DFT results

| Formula | Symmetry | Case | Method | Remark | Result | measured |
|---|---|---|---|---|---|---|
| cubic LaAlO3 | No. 221 | biaxially strained by +1% in the (001) plane | GGA-PBE | doubtful | hole effective mass (harmonic mean over directions) 0.919 m₀ | - |
| Y3Si2Br | P-3m1 | - | GGA-PBEsol | - | ΔEf -0.98 eV atom⁻¹ | - |
| SnGeC12 | R3m | - | GGA-PBEsol | - | ρ_calc 5.166 g/cm³; average nearest-neighbor distance 1.613 Å; unit cell dimension a 2.674 Å; cell length c 52.23 Å; average nearest-neighbor distance at the 4-coordinate C site 1.693 Å | - |
| intermetallic BaSrGa4 | No. 47 | - | MACE-MPA-0 (machine-learned potential) | - | volume per atom 27.7 Å^3/atom | - |
| Ni6SiS2 | No. 107 | lattice fixed to that of Ni6SiSe2 | GGA-PBEsol | - | average DOS within approximately ±0.2 eV of the Fermi level 0.620 states/eV per atom | - |
| zirconium titanium nitride (ZrTi6N7) | No. 12 | biaxially strained by -0.75% in the (001) plane | GFN1-xTB (tight binding) | - | volume per atom 9.2 Å^3/atom | - |
| platinum germanide (PtGe) | No. 216 | lattice fixed to that of SnGe | PET-MAD-S 1.6 (machine-learned potential) | - | bulk modulus B0 21 GPa | - |
| intermetallic Ru7Rh2Pt5 | No. 156 | - | GGA-PBEsol | - | unit cell dimension a 2.713 Å; cell length c 30.73 Å; ρ_calc 16.00 g/cm³; average nearest-neighbor distance 2.630 Å; shortest Pt–neighbor distance in the first coordination shell 2.713 Å; largest Pt–ligand distance in the first coordination shell 2.856 Å | - |
| tetrataenite (NiFe) | - | - | LDA | - | average DOS within approximately ±0.2 eV of the Fermi level 0.680 states/eV per atom; Fermi velocity averaged over the Fermi surface 4.145 10⁵ m/s; spin polarization P close to the Fermi level -22.74 %; maximum local spin moment 2.425 Bohr magnetons | Fe0.5Ni0.5 (alloy, Fm-3m): ordered moment 2.6 μB (for Fe, neutron diffraction and magnetometry) |
| scandium manganese nickel phosphide (ScMnNi2P2) | No. 31 | - | GGA-PBEsol | - | unit cell dimension a 3.612 Å; lattice parameter b 5.996 Å; cell length c 6.879 Å; ρ_calc 6.224 g/cm³; average nearest-neighbor distance 2.334 Å; shortest Sc–neighbor distance in the first coordination shell 2.534 Å | - |
| thorium cerium oxide (Th2CeO6) | No. 71 | - | r²SCAN | - | unit cell dimension a 3.928 Å; lattice parameter b 5.549 Å; cell length c 11.76 Å; ρ_calc 9.069 g/cm³; average nearest-neighbor distance 2.385 Å; shortest Ce–neighbor distance in the first coordination shell 2.375 Å | - |
| Ge2Sb2Te5 | No. 8 | -1.5% strain applied along the [001] axis | GGA-PBE | - | strain energy 1.370 meV atom⁻¹; stress along the uniaxial loading direction (positive for tension) -0.920 GPa | - |
| Al2TeSe | No. 160 | - | optB86b-vdW | without LO-TO splitting | highest optical phonon frequency at Γ 437 1/cm | - |
| tantalum oxide (Ta2O5) | No. 25 | - | vdW-DF-C09 | - | average electron effective mass 0.55 m₀ | - |
| barium tin lead oxide (Ba2SnPbO6) | No. 123 | pressure: 10 GPa | HSEsol | doubtful: the step to a band edge, which was taken from another method's bands, may not hold here | calculated lowest direct bandgap 1.974 eV | - |
| lead zinc chloride (Pb2ZnCl6) | No. 139 | - | PET-OMAD-S (machine-learned potential) | - | ΔEf -1.04 eV atom⁻¹ | - |